With r²SCAN, from the optical spectrum, we obtain for LaO₄Sc₂ (Cmcm, orthorhombic) a plasma energy of the free electrons of 2.86 eV.
With PBEsol, from the optical spectrum, we obtain for Ca₂InN (Cmcm, orthorhombic) (wavelength: 633, thickness: 10) a plasma energy of the free electrons of 2.87 eV.
With r²SCAN, from the optical spectrum, we obtain for HfNTa (P4/nmm, tetragonal) a plasma energy of the free electrons of 5.12 eV.
With r²SCAN, from the optical spectrum, we obtain for BiCaSc (P4/nmm, tetragonal) (wavelength: 633, thickness: 10) a plasma energy of the free electrons of 1.57 eV.
With r²SCAN, from the optical spectrum, we obtain for Al₆Fe₅ (I4/mmm, tetragonal) a plasma energy of the free electrons of 3.06 eV.
With r²SCAN, from the optical spectrum, we obtain for NiAs-type NiBi (P63/mmc) a plasma energy of the free electrons of 6.42 eV.
With r²SCAN, from the optical spectrum, we obtain for Pd₃Te₂ (Cmcm, orthorhombic) a plasma energy of the free electrons of 4.90 eV.
With PBEsol, from the optical spectrum, we obtain for half-Heusler MgNiSb (F-43m) (wavelength: 555, thickness: 200) a plasma energy of the free electrons of 5.90 eV.
With r²SCAN, from the optical spectrum, we obtain for Cu₂RuZn₅ (I4/mmm, tetragonal) a plasma energy of the free electrons of 5.21 eV.
With r²SCAN, from the optical spectrum, we obtain for HfGe2 (Cmcm) (wavelength: 633, thickness: 10) a plasma energy of the free electrons of 3.88 eV.
With r²SCAN, from the optical spectrum, we obtain for MnTa₈ (I4/mmm, tetragonal) a plasma energy of the free electrons of 5.81 eV.
With r²SCAN, from the optical spectrum, we obtain for GePd₂Sm (Pnma, orthorhombic) a plasma energy of the free electrons of 2.29 eV.
Calculations on ThAsSe (P4/nmm) with r²SCAN, from the optical spectrum yield a plasma energy of the free electrons of 4.95 eV.
Calculations on BiHo₅Pt₂ (I4/mcm, tetragonal) with r²SCAN+rVV10, from the optical spectrum yield a plasma energy of the free electrons of 2.07 eV.
Calculations on Mg2Cu3Ge (P63/mmc) with r²SCAN, from the optical spectrum yield a plasma energy of the free electrons of 5.30 eV.
Calculations on ZnAl5O8 (F-43m) with r²SCAN, from the optical spectrum yield a plasma energy of the free electrons of 3.05 eV.
Calculations on GeLaSn (Cmcm, orthorhombic) with r²SCAN, from the optical spectrum yield a plasma energy of the free electrons of 4.12 eV.
Calculations on Cu₅Sn₂ (Cmcm, orthorhombic) with r²SCAN, from the optical spectrum yield a plasma energy of the free electrons of 7.57 eV.
Calculations on Ca₅Ge₆Pd₆ (Im3̄m, cubic) with r²SCAN, from the optical spectrum yield a plasma energy of the free electrons of 3.90 eV.
With r²SCAN, from the optical spectrum, we obtain for C₂NiY (Amm2, orthorhombic) a plasma energy of the free electrons of 3.22 eV.
Calculations on Ni₄P₃Sc (Pnma, orthorhombic) (wavelength: 633, thickness: 10) with r²SCAN, from the optical spectrum yield a plasma energy of the free electrons of 2.19 eV.
Calculations on Cu₃Th (Cmcm, orthorhombic) with r²SCAN, from the optical spectrum yield a plasma energy of the free electrons of 4.57 eV.
With r²SCAN, from the optical spectrum, we obtain for CoLaSb₂ (P4/nmm, tetragonal) a plasma energy of the free electrons of 3.44 eV.
Calculations on NbNiAs (Pnma) with r²SCAN, from the optical spectrum yield a plasma energy of the free electrons of 2.19 eV.
With r²SCAN, from the optical spectrum, we obtain for Tb2MnC4 (Ibam) a plasma energy of the free electrons of 1.84 eV.
Calculations on Fe₆Hf₅Ta (Cmmm, orthorhombic) with r²SCAN, from the optical spectrum yield a plasma energy of the free electrons of 3.86 eV.
With r²SCAN, from the optical spectrum, we obtain for FeCo5Al4 (R-3m) a plasma energy of the free electrons of 3.05 eV.
With r²SCAN+rVV10, from the optical spectrum, we obtain for Y3Te4 (C2/m) a plasma energy of the free electrons of 2.87 eV.
Calculations on Ge₃LaOs (I4mm, tetragonal) with r²SCAN, from the optical spectrum yield a plasma energy of the free electrons of 3.74 eV.
With r²SCAN, from the optical spectrum, we obtain for CaMgPd (Pnma, orthorhombic) a plasma energy of the free electrons of 4.57 eV.
Calculations on C40 HfSn₂ with r²SCAN+rVV10, from the optical spectrum yield a plasma energy of the free electrons of 4.72 eV.
With r²SCAN, from the optical spectrum, we obtain for ScZr3N (Pm-3m) a plasma energy of the free electrons of 3.41 eV.